1. the gas-phase reaction Hf(NMe2)3(NEtMe) → Hf(NHMe)(NMe2)3 + C2H4: PBE0-D3(BJ) modulus of the imaginary harmonic frequency of the transition structure 929 cm^-1, breaking C-H bond length in the transition state 1.715 Å, breaking N-C bond length in the transition state 1.542 Å, forming N-H bond length in the transition state 1.146 Å
2. Co1 Si2 [No. 225], aluminum at the cobalt position (Al_Co): PBEsol on r2SCAN geometries (remark: not checked against measurements) dissolution energy of Al with elemental bulk Al and Co as reference states 2.57 eV
3. single-layer MoSe2 stacked on polar single-layer In2S3 with the α-In2Se3 structure, 2×2 on √3×√3 cells, rotated by 30°, the polar layer strained to fit, the polar layer's dipole towards MoSe2, which lies on its fourfold side: optB86b-vdW (remark: not checked against measurements) interlayer binding energy 18.16 meV/Å^2, vdW gap d_vdW (atomic plane to atomic plane) 3.370 Å
4. a free-standing (011) film of 8 cation layers cut from monoclinic (P21/c) HfO2, at -3% biaxial strain, bare: r2SCAN+rVV10 (remark: the same calculation in HSE06 missed its lab check; the k-mesh can miss a band edge) average bulk-referenced IP of the two surfaces 7.65 eV